Task: estimate the DFT-HSE06 result for Sb substituting for Se in a sheet of CrSeBr (1 in 12) (remark: doubtful).
Answer: ionization potential 6.3 eV